Calculated properties

[r2SCAN] wurtzite AlN (P63mc), interstitial Ti, charge +2, 2 unpaired electrons: shortest Ti–Al distance around Ti (×2) = 2.34 Å, Ti–Al bond-stretching force constant (2 nearest Al neighbours) = 10.3 eV/Å², Ti–Al distance (3rd nearest Al atom) = 2.41 Å, Ti–Al stretching force constant for the 3rd nearest Al atom = 9.2 eV/Å², Ti–N distance (6th nearest N atom) = 2.44 Å, spring constant along the line from titanium to the 6th closest nitrogen atom = -0.1 eV/Å²